DFT results

According to one-shot HSE06 on r2SCAN+rVV10 orbitals and geometries, a slab model of the orthorhombic Pca21 ZrO2 (100) surface (free-standing, 6 cation layers) (c-axis polarization, clean 1×2 cell, 1 substitutional Ta on Zr and 1 substitutional N on O per 51 Å² cell, dopants in the surface layer of cations) (remark: the same calculation in r2SCAN+rVV10 missed its lab check; the doped film is only metastable with the dopants in the middle) has a segregation energy from the film's middle (negative if favorable) of -0.536 eV per Ta.